First-principles data

[HSE06] 4H-SiC (P63mc), Ga(Si)-B(Si), ground-state configuration in each charge state (remark: not checked against measurements): thermodynamic transition level ε(0/-1) relative to the valence band maximum at a hydrostatic volumetric strain of -1.5% = 0.519 eV, thermodynamic transition level ε(0/-1) relative to the valence band maximum at a hydrostatic volumetric strain of +1.5% = 0.549 eV, ε(0/-1) − E_VBM at -2% biaxial (001) strain = 0.488 eV, ε(0/-1) − E_VBM at +2% biaxial (001) strain = 0.483 eV, defect level E(0/-1) − E_v in the most stable orientation, uniaxially stressed along [100] to -1% strain = 0.513 eV, defect level E(0/-1) − E_v in the most stable orientation, uniaxially stressed along [100] to +1% strain = 0.507 eV
[HSE06] α-Al2O3 (R-3c), Cl on O's site next to F on O's site, in its lowest form at each charge (remark: the pair may not be bound; its two charges lie on unlike sites or axes; not checked against measurements): thermodynamic transition level ε(+2/0) relative to the valence band maximum at a hydrostatic volumetric strain of -1.5% = 6.869 eV, thermodynamic transition level ε(+2/0) relative to the valence band maximum at a hydrostatic volumetric strain of +1.5% = 6.793 eV, ε(+2/0) − E_VBM at -2% biaxial (001) strain = 7.022 eV, ε(+2/0) − E_VBM at +2% biaxial (001) strain = 6.405 eV, defect level E(+2/0) − E_v in the most stable orientation, uniaxially stressed along [100] to -1% strain = 6.844 eV, defect level E(+2/0) − E_v in the most stable orientation, uniaxially stressed along [100] to +1% strain = 6.742 eV
[HSE06] orthorhombic HfO2 (Pca21), Ti(Hf)-Si(Hf), ground-state configuration in each charge state (remark: the supercell may bias an open shell's anisotropy; not checked against measurements): thermodynamic transition level ε(0/-1) relative to the valence band maximum at a hydrostatic volumetric strain of -1.5% = 3.906 eV, thermodynamic transition level ε(0/-1) relative to the valence band maximum at a hydrostatic volumetric strain of +1.5% = 3.885 eV, ε(0/-1) − E_VBM at -2% biaxial (001) strain = 3.842 eV, ε(0/-1) − E_VBM at +2% biaxial (001) strain = 3.947 eV, (0/-1) charge transition level above the VBM at -1% strain under uniaxial stress along [100] = 3.853 eV, (0/-1) charge transition level above the VBM at +1% strain under uniaxial stress along [100] = 3.932 eV
[HSE06] low quartz (SiO2), Mg(Si)-F(O), ground-state configuration in each charge state (remark: the supercell may bias an open shell's anisotropy; its two charges lie on unlike sites or axes; not checked against measurements): thermodynamic transition level ε(0/-1) relative to the valence band maximum at a hydrostatic volumetric strain of -1.5% = 1.932 eV, thermodynamic transition level ε(0/-1) relative to the valence band maximum at a hydrostatic volumetric strain of +1.5% = 1.921 eV, ε(0/-1) − E_VBM at -2% biaxial (001) strain = 2.013 eV, defect level E(0/-1) − E_v in the most stable orientation, uniaxially stressed along [100] to -1% strain = 1.927 eV, defect level E(0/-1) − E_v in the most stable orientation, uniaxially stressed along [100] to +1% strain = 1.898 eV